Calculated properties

compound, symmetry, case, functional, remark, magnetic moment per atom [μB/atom]
tetragonal MnInAl₂, "I4/mmm, No. 139", -, DFT (r2SCAN), -, 0.79
tetragonal Ir₄Co, "I4/m, No. 87", -, DFT (r2SCAN), -, 0.50
MnFeCo2Ni8, Fmm2, -, BEEF-vdW, -, 1.19
tetragonal Y₄MnFeZn₂C₂, "I4/mmm, No. 139", -, HSEsol, -, 0.58
FeIr7, Fm-3m, -, SCAN, not the ground state, 0.54
orthorhombic CoPdAgIn, "Pmmm, No. 47", -, optB88-vdW, doubtful: it relaxed to a cell whose proportions differ from the given one's by over 8%, 0.26
FePtCoNi5, P4/mmm, -, r2SCAN+rVV10, -, 1.14
cubic Cs₂CuPbF₆, "Fm-3m, No. 225", at the lattice parameters of Cs₂AgPbF₆, DFT (r2SCAN), -, 0.10
trigonal SrFe₂F₆, "P-31m, No. 162", -, DFT (r2SCAN), -, 0.89
SrRuTeO6, P312, -0.8% uniaxial strain along [0001], BEEF-vdW, -, 0.22
rhombohedral NiZrO₃, "R-3, No. 148", "(10-10)-plane biaxial strain: +1.5%, cell clamped out of plane", r2SCAN+rVV10, -, 0.40
trigonal CaPr₂S₃, "P-3m1, No. 164", at the lattice parameters of CaLu₂S₃, DFT (r2SCAN), -, 0.82